DFT results

| crystal | system | method | proportion of Ge 4s character in the extra electron's orbital in the optimised anion structure [%] | proportion of F 2p character in the extra electron's orbital in the optimised anion structure [%] | proportion of Ge 4p character in the extra electron's orbital in the optimised anion structure [%] | excess-electron orbital weight outside the occupied free-atom shells (relaxed anion) [%] | RMS orbital radius of the additional electron in the relaxed negative ion [angstrom] |
|---|---|---|---|---|---|---|---|
| gaseous GeF4 | name: germanium tetrafluoride | ωB97M-V//ωB97X-D3(BJ) | 39 | 35 | 19 | 5 | 1.7 |